Calculated properties

LAK on r2SCAN geometries run on amorphous indium gallium oxide with an atomic In:Ga ratio of 3:1, In atom (bonded to 5 O; 3.98 Å from the defect) at interstitial H (charge +1; as a hydroxyl; nearest metals In at 2.5 Å, In at 2.7 Å, In at 2.9 Å, In at 3.0 Å and In at 3.1 Å) (remark: such values missed their lab check, which had only other elements; a learned potential made the glass; the sign means little, as η is near 1) finished: quadrupole coupling C_Q of ¹¹⁵In = -178 MHz
HSE06 on r2SCAN geometries run on amorphous indium gallium zinc oxide with an atomic ratio of In:Ga:Zn = 2:1:1, In atom (with a share of the trapped electrons; neighbours O at 2.11, 2.13, 2.26, 2.42 and 2.47 Å; nearest metal In at 2.79 Å; 2.28 Å from the defect) at an O vacancy holding one H (charge -1; as H on metal; the missing O was bonded to 3 In and 1 Zn; nearest metals In at 1.8 Å, In at 2.1 Å, Zn at 2.2 Å, In at 2.3 Å and Ga at 3.2 Å) (remark: such values missed their lab check, which had only other elements; a learned potential made the glass; it may ionize in a larger cell; metals trap two of the electrons, and in HSE06 such forms are almost never as stable as charge +1) finished: quadrupole coupling C_Q of ¹¹⁵In = -353 MHz, field-gradient asymmetry η = 0.82
LAK on r2SCAN geometries run on amorphous In-Zn oxide (In:Zn = 2:1), In atom (bonded to 5 O and 1 H; to 6 O without the defect; 1.95 Å from the defect) at an O vacancy holding one H (charge +1; as H on metal; the missing O was bonded to 3 In; nearest metals In at 2.1 Å, In at 2.2 Å, In at 2.5 Å, Zn at 3.1 Å and Zn at 3.1 Å) (remark: such values missed their lab check, which had only other elements; a learned potential made the glass) finished: quadrupole coupling C_Q of ¹¹⁵In = -248 MHz
r2SCAN with semicore states run on amorphous indium zinc oxide with an atomic In:Zn ratio of 1:2, In atom (bonded to 6 O at 2.07 to 2.47 Å), melt-quench model no. 3, without defects (remark: such values missed their lab check, which had only other elements; a learned potential made the glass) finished: quadrupole coupling C_Q of ¹¹⁵In = 369 MHz
r2SCAN meta-GGA run on amorphous In-Ga oxide (In:Ga = 2:1), In atom (bonded to 6 O; to 5 O without the defect; 2.62 Å from the defect) at an O vacancy holding two H (charge 0; as two H on metals; the missing O was bonded to 2 In and 2 Ga; nearest metals In at 1.9 Å, Ga at 2.1 Å, In at 2.1 Å, Ga at 2.9 Å and Ga at 3.4 Å) (remark: such values missed their lab check, which had only other elements; a learned potential made the glass; includes a lasting rearrangement of the glass) finished: quadrupole coupling C_Q of ¹¹⁵In = 165 MHz, field-gradient asymmetry η = 0.22
LAK on r2SCAN geometries run on amorphous indium zinc oxide with an atomic In:Zn ratio of 5:1, In atom (bonded to 5 O at 2.08 to 2.18 Å), melt-quench model no. 6, without defects (remark: such values missed their lab check, which had only other elements; a learned potential made the glass) finished: quadrupole coupling C_Q of ¹¹⁵In = 208 MHz
LAK on r2SCAN geometries run on amorphous indium gallium zinc oxide with an atomic ratio of In:Ga:Zn = 4:1:1, In atom (bonded to 6 O; 3.69 Å from the defect) at an O vacancy holding one H (charge +1; as H on metal; the missing O was bonded to 3 In; nearest metals In at 2.1 Å, In at 2.2 Å, In at 2.9 Å, In at 3.7 Å and In at 3.7 Å) (remark: such values missed their lab check, which had only other elements; a learned potential made the glass) finished: quadrupole coupling C_Q of ¹¹⁵In = 306 MHz
HSE06 on r2SCAN geometries run on amorphous indium gallium zinc oxide with an atomic ratio of In:Ga:Zn = 10:1:1, In atom (bonded to 6 O; 2.14 Å from the defect) at an O vacancy (charge 0; the missing O was bonded to 3 In; nearest metals In at 2.1 Å, In at 2.2 Å, In at 2.8 Å, In at 3.6 Å and In at 3.6 Å) (remark: such values missed their lab check, which had only other elements; a learned potential made the glass; it may ionize in a larger cell; includes a lasting rearrangement of the glass) finished: quadrupole coupling C_Q of ¹¹⁵In = -271 MHz